With r2SCAN+U, we obtain for NaSr₃MoO₆ (space group #15) an E_VBM − E_VBM(opposite spin) of 1.72 eV and a spin splitting between the conduction band edges of 0.51 eV. Calculations on Ba₂Zn₂Sb₃ (space group #12) with r2SCAN+rVV10 yield an elastic stiffness constant C44 of 33.9 GPa, an elastic stiffness constant C55 of 29.5 GPa, an elastic stiffness constant C66 of 20.7 GPa, an elastic stiffness constant C15 of -8.9 GPa, an elastic stiffness constant C25 of 1.9 GPa and an elastic stiffness constant C35 of -3.0 GPa. With r2SCAN+rVV10, we obtain for La₄GeP₂S (space group #10) an unscreened free-electron (Drude) plasma energy of 1.65 eV, a smallest eigenvalue of the unscreened plasma frequency tensor of 1.36 eV, a lowest plasmon energy ħω_pl of 11.42 eV, a solar-weighted absorptance of an optically thick sample of 65 %, a light transmittance τv of a 10 nm layer of 51 % and a hyperbolic window width of 0.00 eV. With r2SCAN, we obtain for ScRuZn (space group #107) a scandium 3d occupation number per atom of 1.9, a DOS-weighted average of E − EF over occupied Sc 3d states of -2.06 eV, a ruthenium 4d occupation number per atom of 7.7, a DOS-weighted average of E − EF over occupied Ru 4d states of -1.97 eV, a zinc 3d occupation number per atom of 9.9 and a DOS-weighted average of E − EF over occupied Zn 3d states of -7.24 eV. Calculations on Sr₂Ir₃InGa₄ (space group #115) with r2SCAN yield an In NQCC (absolute value) of 34.7 MHz and a highest ν_NQR(In) of 5.79 MHz. With r2SCAN+rVV10 shifted to the HSE06 gap, we obtain for BaYAgSe3 (space group Cmcm) a long-wavelength refractive index of 2.56, an electronic dielectric constant of 6.55, an index of refraction n for 589 nm light of 2.76, a birefringence Δn at long wavelengths of 0.052, a birefringence at 589 nm of 0.078 and a photon energy at which the direct absorption coefficient reaches 1 μm⁻¹ of 2.50 eV. With r2SCAN, we obtain for EuNi₄B (space group #191) an average Bader volume of Eu of 16.6 Å3, an average Bader volume of Ni of 12.7 Å3 and an average Bader volume of B of 7.7 Å3. Calculations on C₁₂H₁₀O₁₆Tb₂ (space group #2) with r2SCAN+rVV10 yield an average Bader volume of Tb of 13.3 Å3, an average Bader volume of H of 2.6 Å3, an average Bader volume of C of 7.5 Å3 and an average Bader volume of O of 15.2 Å3. Calculations on Hf₂Cu₂Ga₃ (space group #63) with r2SCAN yield an interband ε2 at 3 eV of 14 and an interband ε2 at 5 eV of 13. Calculations on Dy₃CoGaS₇ (space group #173) with r2SCAN yield an average partial charge on dysprosium by Bader partitioning of 1.99 e, an average partial charge on cobalt by Bader partitioning of 0.94 e, an average partial charge on gallium by Bader partitioning of 1.32 e and an average partial charge on sulfur by Bader partitioning of -1.18 e. With r2SCAN, we obtain for Ba₃In (space group #194) a volume per atom of 45 Å³ per atom. Calculations on TaMo (space group #11) with r2SCAN yield a Fermi-level DOS including spin-orbit effects of 0.54 per eV per atom. With r2SCAN+rVV10, we obtain for PtIrTe₄ (space group #10) an interband ε2 at 0.5 eV of 12, an interband ε2 at 0.75 eV of 22, an interband ε2 at 1 eV of 28, an interband ε2 at 1.25 eV of 27, an interband ε2 at 1.5 eV of 25 and an interband ε2 at 2 eV of 21. Calculations on Na₂LiY₃Se₆ (space group #12) with r2SCAN+rVV10 shifted to the HSE06 gap yield a photon energy at which the direct absorption coefficient reaches 1 μm⁻¹ of 3.64 eV, a theoretical absorption onset energy minus bandgap of 1.02 eV, a photon energy at which the direct absorption coefficient reaches 10 μm⁻¹ of 3.69 eV, an optical absorption coefficient for vertical transitions at a wavelength of 589 nm of 0.00 per μm and a photovoltaic efficiency limit of a 0.5 μm film from direct optical transitions of 0.6 %. With r2SCAN+U, we obtain for K₂TlUCl₆ (space group #12) a μ_U of 2.71 μB. Calculations on Cs₄Ru₂OCl₁₀ (space group #61) with r2SCAN+rVV10 yield a formation energy of -1.6 eV per atom. With r2SCAN, we obtain for NiZnGa (space group #38) a Re(ε) at 633 nm of -2.4 and an ε″(633 nm) of 8.7. With r2SCAN, we obtain for LaIn (space group #63) a ρλ figure of merit along the worst transport axis of 43.4 ×10⁻¹⁶ Ω m². With r2SCAN, we obtain for ZrCoPdZn (space group F-43m) an interband ε2 at 3 eV of 13 and an interband ε2 at 5 eV of 10. Calculations on Na₂CdO₂ (space group #14) with r2SCAN yield an electron effective mass for density of states calculations of 0.35 m_e, a CB effective density of states at 300 K of 5.2e+18 cm⁻³, a splitting between the lowest and second-lowest conduction bands of 2.16 eV, a hole effective mass mh* of 4.1 m_e, a hole DOS mass mdh of 5.7 m_e and a valence-band effective DOS at 300 K of 3.5e+20 cm⁻³. Calculations on NaAg₃F₆ (space group #38) with r2SCAN yield a magnetization M of 0.0 μB/atom. Calculations on K₂CdO₂ (space group #60) with r2SCAN yield an elastic stiffness constant C44 of 24.3 GPa, an elastic stiffness constant C55 of 11.3 GPa and an elastic stiffness constant C66 of 19.9 GPa. With r2SCAN+rVV10, we obtain for TlIn2PaBr8 (space group P2/m) an EFG tensor eigenvalue Vzz for Tl of 8.81 ×10²¹ V/m², a quadrupole asymmetry parameter for thallium of 0.93, an EFG tensor eigenvalue Vzz for In of 8.72 ×10²¹ V/m², a quadrupole asymmetry parameter for indium of 0.73, an In NQCC (absolute value) of 163 MHz and a highest ν_NQR(In) of 25.9 MHz. Calculations on Ca₂MgAg₃Sn₄ (space group #115) with r2SCAN yield a volume per atom of 25 Å³ per atom.